Calculated properties

orthorhombic Nb5Co6Pt (Immm, no. 71) was studied in LDA (remark: doubtful: it includes the strain energy of another functional's geometry), where its heat of formation equals -0.18 eV per atom.
monoclinic SrCaRu4Ga10 (C2/m, no. 12) was studied in r2SCAN, where its heat of formation equals -0.36 eV per atom.
monoclinic Ti3Co3Pt2Al2 (C2/m, no. 12) was studied in PBEsol, where its heat of formation equals -0.68 eV per atom.
Within HSE06, tetragonal CoPt2Ni (I4/mmm, no. 139) (remark: doubtful: it includes the strain energy of another functional's geometry) is found to have a heat of formation of -0.43 eV per atom.
Ta5Nb3N6 (C2/m) was studied in TM (remark: doubtful: it includes the strain energy of another functional's geometry), where its heat of formation equals -1.05 eV per atom.
Within LDA, tetragonal Ni4InSn6 (I-42m, no. 121) (remark: doubtful: it includes the strain energy of another functional's geometry) is found to have a heat of formation of -0.02 eV per atom.
Within HSE06, monoclinic Cu4SiGeTe6 (Cm, no. 8) is found to have a heat of formation of -0.19 eV per atom.
tetragonal Y5SiSe4 (I4/m, no. 87) was studied in HSE06 (remark: doubtful: it includes the strain energy of another functional's geometry), where its heat of formation equals -1.86 eV per atom.
RbAu2PSe4 (I222) was studied in LDA (remark: doubtful: it relaxed to a cell whose proportions differ from the given one's by over 8%), where its heat of formation equals -0.30 eV per atom.
LaPd4In2 (I4/mmm) was studied in HSE06 (remark: doubtful: it includes the strain energy of another functional's geometry), where its heat of formation equals -0.89 eV per atom.
CsAuTe2Se (C2/c) was studied in TPSS (remark: doubtful: it includes the strain energy of another functional's geometry), where its heat of formation equals -0.43 eV per atom.
Within MACE-MPA-0 (machine-learned potential), tetragonal NbNi4Al5 (P4/mmm, no. 123) is found to have a heat of formation of -0.60 eV per atom.